Calculated properties

MgZn2O3 (space group Cc), (010) surface, 4.8 Å film
functional: HISS
ionization potential: 6.98 eV

Sr2Sc2O5 (space group C2/m), (010) surface, 6.2 Å film
functional: r2SCAN+rVV10
ionization potential: 4.32 eV